First-principles data

rev-vdW-DF2 gives Ti2Mo2SSe7 in P3m1 an enthalpy of formation of -0.9 eV atom⁻¹.
HSE06 gives hexagonal Hf7P3 in #186 an enthalpy of formation of -0.9 eV atom⁻¹.
N12 predicts that monoclinic Rb2Sn3Te5 in #12 (remark: doubtful: it includes the strain energy of another functional's geometry) has an enthalpy of formation of -0.5 eV atom⁻¹.
MS-B86bl predicts that orthorhombic CN2NbZr3 in #44 (remark: doubtful: it includes the strain energy of another functional's geometry) has an enthalpy of formation of -1.1 eV atom⁻¹.
HSE06 gives hexagonal BiPTi2 in #194 (remark: doubtful: it includes the strain energy of another functional's geometry) an enthalpy of formation of -0.9 eV atom⁻¹.
HSE06 predicts that rhombohedral ordered Hf0.75Zr0.25Fe2 in #160 (remark: doubtful: it includes the strain energy of another functional's geometry) has an enthalpy of formation of -0.1 eV atom⁻¹.
PET-OMAD-S (machine-learned potential) predicts that rhombohedral Au3Cu2 in #166 has an enthalpy of formation of 0.0 eV atom⁻¹.
optB88-vdW predicts that triclinic Nb2PtS6 in #2 (P-1 order) (remark: doubtful: it includes the strain energy of another functional's geometry) has an enthalpy of formation of -1.0 eV atom⁻¹.
r2SCAN predicts that monoclinic Al2AsInNP in #6 has an enthalpy of formation of -0.5 eV atom⁻¹.
SOGGA11 predicts that rhombohedral Al2AsIn3P4 in #160 has an enthalpy of formation of -0.4 eV atom⁻¹.
r2SCAN gives ZnSnS in P21/m (remark: doubtful: it includes the strain energy of another functional's geometry) an enthalpy of formation of -0.1 eV atom⁻¹.
r2SCAN gives hexagonal GeMnN2 in #194 an enthalpy of formation of 0.0 eV atom⁻¹.
MS-PBEl gives Hf2P3 in Cmcm an enthalpy of formation of -0.8 eV atom⁻¹.
vdW-DF-C09 predicts that orthorhombic GaRhZr in #62 has an enthalpy of formation of -0.8 eV atom⁻¹.
HSE06 predicts that Mg3Sc4Al in P4/mmm has an enthalpy of formation of -0.2 eV atom⁻¹.
LDA predicts that triclinic C8H6CrO4 in #2 (remark: doubtful: it includes the strain energy of another functional's geometry) has an enthalpy of formation of -0.4 eV atom⁻¹.
PBEsol gives cubic AlCs2H6Li in #225 an enthalpy of formation of -0.3 eV atom⁻¹.
SOGGA11 gives tetragonal Al5HfMn2 in #139 (remark: doubtful: it includes the strain energy of another functional's geometry) an enthalpy of formation of -0.3 eV atom⁻¹.
r2SCAN predicts that tetragonal Ga4In3PtSr2 in #115 has an enthalpy of formation of -0.5 eV atom⁻¹.
PBEsol+D3 gives tetragonal AsGaIn2P2 in #107 (remark: doubtful: it includes the strain energy of another functional's geometry) an enthalpy of formation of 0.0 eV atom⁻¹.
r2SCAN gives Cd4ZnSe5 in I-4 an enthalpy of formation of -0.8 eV atom⁻¹.
PET-OMat-S (machine-learned potential) predicts that HfNb4N5 in C2/m has an enthalpy of formation of -1.1 eV atom⁻¹.
SG4 predicts that tetragonal GaPd5Zr in #123 has an enthalpy of formation of -0.7 eV atom⁻¹.
AM05 gives Ni2AuIn in P4/mmm an enthalpy of formation of -0.1 eV atom⁻¹.